RPBE at r2SCAN's lattice gives a $\mathrm{C_{Al}}$ center in wurtzite AlN (Cs-symmetric defect, net charge +2) an average distance between the defect C atom and 3 neighboring N atoms of 1.420 Å.